Simulation summary

crystal & system & theory & internuclear distance of the scissile Cd–Te bond to the leaving group [angstrom] & imaginary frequency magnitude [cm^-1] \\
\hline
TS2, oxidation of Cd-Te by H$_{2}$O$_{2}$ in water, cluster Cd(OH)(H$_{2}$O)$_{2}$-TeH (model of CdTe) & 3 further explicit waters, etchant at 1 mol/L, multistep oxidation; at this point: H transfer & B3LYP-D4/C-PCM & 2.818 & 709 \\